Calculated properties

Within r2SCAN, C replacing O (C_O) (next to 1 Sn) in K2NiF4-type barium orthostannate (x_C = 5%) is found to have a theoretical largest spacing between adjacent energy levels near the Fermi level of 1.718 eV and a theoretical highest occupied to lowest unoccupied eigenvalue gap of 1.718 eV.